Computed values

When monoclinic GaMgSiN3 in Cc is calculated with mTASK, the theoretical smallest direct gap is 5.321 eV.